Q: What does r2SCAN+rVV10 give for an unsupported (100) nanosheet comprising 6 cationic layers of m-HfO2 (P21/c) (pristine surfaces, ε_biaxial = -3%) (remark: not checked against measurements)?
A: The mean cation Bader charge in cation layer 1 (counted from the surface, mean of both faces) is 2.57 e, the mean cation Bader charge in cation layer 2 (counted from the surface, mean of both faces) is 2.64 e and the mean cation Bader charge in cation layer 3 (counted from the surface, mean of both faces) is 2.64 e.